First-principles data

NaCu2F6 (C2/m)
functional: DFT-r2SCAN
volume expansion on Na insertion, relative to the empty host: 11.0 %
average voltage for complete sodium deintercalation: 5.65 V
average binding energy of the Na atoms: 5.65 eV per atom
energy above competing phases after complete Na removal: 45 meV atom⁻¹
hull distance of the fully Na-depleted structure: 45 meV atom⁻¹